Computed values

With PBEsol ΔSCF on r2SCAN+rVV10 geometries, we obtain for a surface Si atom (bonded to 4 Ni and Si, and to Al of the adsorbate; 0.2 Å above the adsorbate-free surface's top heavy atom) beside intact adsorbed AlCl3 on bare NiSi(010), in the setting Pnma, whose b is the shortest axis (coverage 0.89 per nm²) (remark: its lab check passed, but had no case like this; the thin slab distorts; the surface is metastable, as it has a lower form) a Si 2p3/2 core-level binding energy (CLBE, Fermi-level reference, aligned to one measured peak) of 99.15 eV and a Si 2p3/2 chemical shift referenced to the substrate's own Si 2p3/2 line of -0.61 eV.
Calculations on an In atom (with a share of the trapped electrons; neighbours O at 2.13, 2.21, 2.25, 2.55 and 2.56 Å; nearest metal Ga at 2.62 Å; 2.05 Å from the defect) at an O vacancy holding one H (charge -1; as H on metal; the missing O was bonded to 1 In, 1 Ga and 2 Zn; nearest metals Zn at 1.8 Å, In at 2.0 Å, Ga at 2.2 Å, Zn at 2.3 Å and In at 3.4 Å) in a-InGaZnO4 obtained at a quenching rate of 270 K ps⁻¹ with r²SCAN (remark: such values missed their lab check, which had only other elements; a learned potential made the glass; it may ionize in a larger cell; metals trap two of the electrons, and in HSE06 such forms are almost never as stable as charge +1; includes a lasting rearrangement of the glass) yield a C_Q (e²qQ/h) of ¹¹⁵In of -417 MHz and an EFG asymmetry parameter η of 0.17.